DFT results

[DFT (LDA)] NaK2Sb [#186] (remark: doubtful: the cell and its end members may not have kept one structure): excess enthalpy over a mechanical mixture of P63/mmc Na3Sb and P63/mmc K3Sb = 32.52 meV/atom